zinc blende Al0.67Sc0.33N with In on 16.7% of the cation sites, stress-free, one quasi-random Al24Sc16In8N48 cell | HSE06 on r2SCAN+rVV10 geometries (remark: not checked against measurements) | VBM relative to wurtzite, aligned at the anions -0.13 eV | conduction band edge position relative to the wurtzite conduction band edge, aligned at the anions -0.20 eV
Cd2SrGe2 (space group I4/mmm), crystal structure from r2SCAN | DFT-r2SCAN | ballistic conductance per unit area across the (001) plane 0.432 ×10¹⁵ S/m² | ballistic conductance per unit area across the (100) plane 0.303 ×10¹⁵ S/m² | ballistic conductance per unit area across the (110) plane 0.314 ×10¹⁵ S/m² | ballistic conductance per unit area across the (101) plane 0.327 ×10¹⁵ S/m² | ballistic conductance per unit area across the (111) plane 0.325 ×10¹⁵ S/m²
H transfer from EtCp* to the Rh(111) surface to form cyclo[C(CHCH3)CHCHCHCH]* and H* | harmonic transition-state theory on rev-vdW-DF2 (remark: this method missed its lab check on barriers) | base-10 logarithm of the forward reaction rate constant in s⁻¹ at 200 °C 10.3 | base-10 logarithm of the forward reaction rate constant in s⁻¹ at 300 °C 10.8 | base-10 logarithm of the forward reaction rate constant in s⁻¹ at 400 °C 11.2 | base-10 logarithm of the per-site reverse rate constant in s⁻¹ at 300 °C and unit coverages 6.1
AlN(0001), with NH2 on three in four of the top Al atoms and NH3 on the rest, F atom (bonded to Al of the surface; accepting an H bond from N) of reacted XeF2 (split into Xe (with no bond to the surface), F (with no bond to the surface) and F (on Al)), coverage 1.00 per nm² | PBEsol ΔSCF on r2SCAN+rVV10 geometries (remark: its lab check passed, but had no case like this; the slab has an unscreened polarization field; the slab's own field lowers the top's lines by roughly 0.55 eV against the substrate's; other products may be lower) | F 1s XPS peak position on a binding-energy scale zeroed at the adsorbate-free surface's vacuum level and calibrated with one measured line 688.78 eV
gaseous Al(NMe2), name: (dimethylamido)aluminium | ωB97M-V//ωB97X-D3(BJ) | E(cation, optimized) − E(cation, neutral geometry) -0.52 eV
transition state of the gas-phase abstraction MoO2(acac)2 + H → MoO2(CH3C(O)CHC(CH2)O)(acac) + H2, doublet path; acac: acetylacetonate | ωB97X-D3(BJ) | C-H distance (breaking bond) 1.32 Å | C-H Mayer bond order (breaking bond) 0.51 | forming-bond distance r(H–H) 0.96 Å | Mayer bond order (MBO) of the H–H bond being formed 0.48
interstitial O atom in the vicinity of the a-HfO2/a-SiO2 interface, 1.8 Å into the amorphous HfO2 from interface 2, bonded to 4 Hf at charge +2, bonded to 2 Hf + 1 Si at charge -2 | DFT-HSE06 (remark: one site in one model; the defect moves or rebonds away from this site) | total spin moment in charge state +1 1 Bohr magnetons | nearest-neighbor distance of the O atom, to Hf, charge state +1 2.119 Å | IAO charge of the O atom, charge state +1 -0.85 e | largest local magnetic moment by Hirshfeld analysis, on O, charge state +1 0.52 Bohr magnetons
Mg substituting for Ni at the Σ5 (310)[001] symmetric tilt grain boundary in NiAl with the CsCl structure, areal solute density 1/0.78 nm⁻² | DFT-PBEsol (remark: not checked against measurements) | Rice-Wang change in work of separation per solute atom, solute left in its as-cleaved position (negative if embrittling) -1.59 eV